## TlI (Cmcm, orthorhombic)
GGA-PBE results
formation energy: -0.7 eV/atom
measured: formation enthalpy = -123.8 kJ/mol (298 K)

## Li$_2$Mg(CO$_3$)$_2$ (R-3, rhombohedral)
PBE0 results
formation energy: -2.0 eV/atom

## KAg$_3$Se$_2$ (C2/m, monoclinic)
r²SCAN results
formation energy: -0.5 eV/atom

## Na2Ir(OH)6 (P-1)
r²SCAN+rVV10 results
formation energy: -1.2 eV/atom

## NaMg2InTe4 (Pc)
r²SCAN+rVV10 results
formation energy: -0.8 eV/atom

## NaBiHgF$_6$ (P3, trigonal)
r²SCAN results
formation energy: -2.4 eV/atom

## GaAsTe (Pmc2$_1$, orthorhombic)
rev-vdW-DF2 results
formation energy: -0.2 eV/atom

## BeAs$_2$ (I4$_1$/amd, tetragonal)
r²SCAN results
formation energy: -0.2 eV/atom

## IrO(OH) (Pmn21)
r²SCAN+rVV10 results
formation energy: -0.8 eV/atom

## Ga$_3$MoO$_6$ (R-3, rhombohedral)
r²SCAN+U results
formation energy: -2.1 eV/atom

## LiCrS$_2$ (I4$_1$/amd, tetragonal)
GGA-PBE results
formation energy: -0.9 eV/atom

## KAgHgS2 (I-4m2)
r²SCAN results
formation energy: -0.5 eV/atom

## Fe2V3O8 (Cmc21)
r²SCAN+U+rVV10 results
formation energy: -2.2 eV/atom

## Fe$_2$ZnGa$_5$ (Pnnm, orthorhombic)
r²SCAN results
formation energy: -0.1 eV/atom

## SrFe$_2$OS$_2$ (Pmmn, orthorhombic)
r²SCAN results
formation energy: -1.5 eV/atom

## YMoO4 (I41/a)
r²SCAN results
formation energy: -2.9 eV/atom

## α-ZnP$_2$O$_6$ (C2/c, monoclinic)
r²SCAN+rVV10 results
formation energy: -2.3 eV/atom
measured: ZnP2O6 (phase not stated): formation enthalpy = -497.9 kcal/mol (single crystal, 298.15 K)

## HfZrI$_4$ (Pmn2$_1$, orthorhombic)
r²SCAN+rVV10 results
formation energy: -0.9 eV/atom

## Mg(OH)$_2$ (Pna2$_1$, orthorhombic)
r²SCAN+D3 results
formation energy: -1.9 eV/atom
measured: Mg(OH)2 (P-3m1): formation enthalpy = -924.54 kJ/mol (298.15 K)

## CsTaF$_6$ (F-43m, cubic)
r²SCAN results
formation energy: -3.5 eV/atom

## Ba$_2$RhNbO$_6$ (Cmcm, orthorhombic)
r²SCAN results
formation energy: -2.6 eV/atom

## CsGaCl4 (I41/a)
optB86b-vdW results
formation energy: -1.7 eV/atom

## TlNiO$_3$ (R3, rhombohedral)
r²SCAN results
formation energy: -0.9 eV/atom

## Ti$_6$Ga$_2$Ge (P-62m, hexagonal)
r²SCAN results
formation energy: -0.5 eV/atom